A substitutional Mn impurity at the Ga site paired with an interstitial F atom in GaN (charge -1, spin 2, about Cs symmetry, nucleus: Ga with 4 N at 1.94 to 1.96 Å, 3.2 Å from the atom with the most spin) was studied in r2SCAN on HSE06 geometries, where its ⁶⁹Ga quadrupole coupling constant equals -4.12 MHz and its net spin within the atom's Voronoi cell equals 0.009 electrons.